crystal; symmetry; system; theory; remark; result
Pd4NiCuSn2; Pmmm; Pt substituting for Pd (site 1 of 3), 12.5% Pt; DFT (PBEsol); -; DOS near EF (about ±0.4 eV) 0.381 states/eV per atom
Ge2Si5C5Sn2; R3m; In substituting for Ge (site 2 of 2), 1 in 6; HSE06 hybrid DFT; -; DOS near EF (about ±0.4 eV) 0.132 states/eV per atom
ZnAg4; Immm; -; vdW-DF3-opt1; -; DOS near EF (about ±0.4 eV) 0.277 states/eV per atom
Hf2Ti2Se7Te; Pm; -; rVV10; -; DOS near EF (about ±0.4 eV) 0.369 states/eV per atom
Ti3B4; C2/m; Al at the B position (3-fold site), substituted fraction x = 1/20; HSE06 hybrid DFT; -; DOS near EF (about ±0.4 eV) 0.250 states/eV per atom
Ru2TaNbC3; P-1; -; r2SCAN meta-GGA; -; "DOS near EF (about ±0.4 eV) 0.374 states/eV per atom; mixing energy relative to Ru2Ta2C3 and Ru2Nb2C3 in the C2/m structure -0.479 meV atom⁻¹"
BaOsFeO6; P312; neutral O interstitial, 27-atom simulation cell; r2SCAN meta-GGA; -; "DOS near EF (about ±0.4 eV) 0.319 states/eV per atom; spin polarization near the Fermi level -44.07 %; M_tot per cell 7.998 μB; highest spin moment of any atom 1.545 μB"
Ti2As; P31m; Zr at the Ti position (12-fold site), substituted fraction x = 1/18; OFR2; -; DOS near EF (about ±0.4 eV) 0.926 states/eV per atom
V4ZnGeC2; P-6m2; N at the C position, substituted fraction x = 1/8; HSE06 hybrid DFT; -; DOS near EF (about ±0.4 eV) 0.434 states/eV per atom
AuNiBi; F-43m; -; TPSS; -; DOS near EF (about ±0.4 eV) 0.499 states/eV per atom
A15 Cr3Si; -; Fe at the Si position, substituted fraction x = 1/8; GAM; -; "DOS near EF (about ±0.4 eV) 0.756 states/eV per atom; spin polarization near the Fermi level -4.16 %; M_tot per cell 3.057 μB; highest spin moment of any atom 2.441 μB"
Mn3NiSn8; P422; -; DFT (PBEsol); not the ground state; "DOS near EF (about ±0.4 eV) 0.673 states/eV per atom; spin polarization near the Fermi level -32.38 %; highest spin moment of any atom 2.502 μB"
Y3Au3Ag3In2Ga; Imm2; -; r2SCAN meta-GGA; -; "DOS near EF (about ±0.4 eV) 0.346 states/eV per atom; frequency of the highest optical mode at Γ in the computed cell 177.3 cm^-1; mixing energy relative to YAuAgIn and YAuAgGa in the F-43m structure 1.232 meV atom⁻¹"
Y2Al3Si2; C2/m; Ta at the Y position, substituted fraction x = 1/8; HSE06 hybrid DFT; -; DOS near EF (about ±0.4 eV) 0.229 states/eV per atom
NbMn2; P63/mmc; neutral Mn-site vacancy (site 1 of 2), 36-atom simulation cell; DFT (PBEsol); -; DOS near EF (about ±0.4 eV) 1.394 states/eV per atom
V2NbGa2; P4/mbm; -; rSCAN; -; DOS near EF (about ±0.4 eV) 0.564 states/eV per atom
Zr4AlN2; Cmcm; -; HSE06 hybrid DFT; -; "DOS near EF (about ±0.4 eV) 0.324 states/eV per atom; polycrystalline shear modulus in the Voigt-Reuss-Hill approximation 105.7 GPa; Hill-averaged Young's modulus 263.2 GPa; Poisson's ratio (Hill) 0.245"
ZrW4O12; I4/mmm; -; vdW-DF2; -; DOS near EF (about ±0.4 eV) 0.329 states/eV per atom
Sr2Rh3PtGa4; P-4m2; neutral Rh-site vacancy (5-fold site), 30-atom simulation cell; HSEsol; -; DOS near EF (about ±0.4 eV) 0.345 states/eV per atom
TaSnPtS6; -; neutral S-site vacancy (next to 1 Ta) in a sheet, 27-atom simulation cell; DFT (PBEsol); -; DOS near EF (about ±0.4 eV) 0.331 states/eV per atom
TaSi2; P3112; Ga at the Ta position, substituted fraction x = 1/9; DFT (PBEsol); doubtful: the average over energy may be far from the value at the Fermi level itself, and can even change the other way; DOS near EF (about ±0.4 eV) 0.301 states/eV per atom
SrPd2Zn; C2/m; neutral Zn interstitial, 36-atom simulation cell; HSE06 hybrid DFT; -; DOS near EF (about ±0.4 eV) 0.279 states/eV per atom
Ir6Te15Se; P-1; far pair; DFT-LDA; -; DOS near EF (about ±0.4 eV) 0.336 states/eV per atom
CaLaCo4; F-43m; Sr substituting for Ca, 1 in 4; HSE06 hybrid DFT; doubtful: the cells may be in different spin or electronic states, so their differences needn't come from the stated change; "DOS near EF (about ±0.4 eV) 0.493 states/eV per atom; spin polarization near the Fermi level -2.82 %; M_tot per cell 23.55 μB; highest spin moment of any atom 1.879 μB"
Ir2Si; Pnma; -; optB88-vdW; -; DOS near EF (about ±0.4 eV) 0.491 states/eV per atom
Ti2WGa2; P4/mbm; -; TM; -; DOS near EF (about ±0.4 eV) 0.630 states/eV per atom
Ba2Mg4GaSn3; P-4m2; neutral Ba interstitial, 30-atom simulation cell; HSE06 hybrid DFT; -; DOS near EF (about ±0.4 eV) 0.216 states/eV per atom
HfZr2NbN4; P4/mmm; Na substituting for Zr, 1 in 8; TM; -; DOS near EF (about ±0.4 eV) 0.328 states/eV per atom
Hf3GaN2; P63/mmc; S at the N position, substituted fraction x = 1/16; HSE06 hybrid DFT; -; DOS near EF (about ±0.4 eV) 0.256 states/eV per atom
Ti8Al3; C2/m; Zn substituting for Al (next to 12 Ti), 1 in 9; r2SCAN meta-GGA; -; DOS near EF (about ±0.4 eV) 0.980 states/eV per atom
super-Cmcm InSb; -; Si at the In position (site 1 of 2), substituted fraction x = 1/12; OFR2; -; DOS near EF (about ±0.4 eV) 0.419 states/eV per atom
Ga4Al4N5As3; Cm; neutral Ga-on-As antisite (next to 4 Ga), 32-atom cell; HSE06 hybrid DFT; -; DOS near EF (about ±0.4 eV) 0.076 states/eV per atom